Task: estimate the scattering in proportion to the density of states in r2SCAN with spin-orbit coupling result for LaCoAl4 (Pmma) (temperature: 300, doping: 20).
Answer: Seebeck coefficient with 10²⁰ electrons per cm³ at 300 K, with scattering in proportion to the density of states 31 μV/K and Seebeck coefficient with 10²⁰ holes per cm³ at 300 K, with scattering in proportion to the density of states 32 μV/K